Computed values

Formula; Symmetry; Theory; Interband imaginary permittivity ε″ at 0.5 eV; Interband imaginary permittivity ε″ at 0.75 eV; Interband imaginary permittivity ε″ at 1 eV; Interband imaginary permittivity ε″ at 1.25 eV; Interband imaginary permittivity ε″ at 1.5 eV; Interband imaginary permittivity ε″ at 2 eV
Ca₅Pd₄Rh; P4/mmm; r²SCAN; 49; 48; 43; 28; 16; 9.1